* magnesium cadmium iodide (MgCdI₄), 2D sheet: GLLB-SC computed band gap 3.7 eV
* intermetallic MnCoPtNi, (110)-cut slab, approximately 8 Å thick, indexed in the ordered unit cell, with W on the outermost Mn sites: GGA-PBE computed band gap 0.0 eV